Computed values

DFT-PBE gives 2H-Ag (under uniaxial strain of +3% in the [11̄00] direction) a DOS within ~0.2 eV of E_F of 0.285 states/eV per atom and a mean magnitude of the group velocity on the Fermi surface of 13.03 10⁵ m/s.
DFT-PBE predicts that nickeline (NiAs) [P6₃/mmc] has a DOS within ~0.2 eV of E_F of 0.543 states/eV per atom and a mean magnitude of the group velocity on the Fermi surface of 5.794 10⁵ m/s.